{"compound": "ZnSbO2Br", "space_group": "P4mm", "method": "G0W0@r²SCAN", "calculated electronic energy gap E_g in the G0W0 approximation [eV]": 3.49}